Calculated properties

Within r2SCAN+rVV10, K2MoOCl5 (100) [Pnma, No. 62] (terminated by a half layer of O2Cl2 over Mo, 2 Cl, 2 K, Cl, 2 Cl, Cl, 2 K, 2 Cl, Mo and O2Cl2, from the bulk band edges) is found to have a CBM depth below vacuum of 4.70 eV. ordered Sn0.25Ge0.5Si0.25 (101) [I-42d, No. 122] (terminated by Ge over Sn, from the bulk band edges) was studied in r2SCAN, where its CBM depth below vacuum equals 3.75 eV.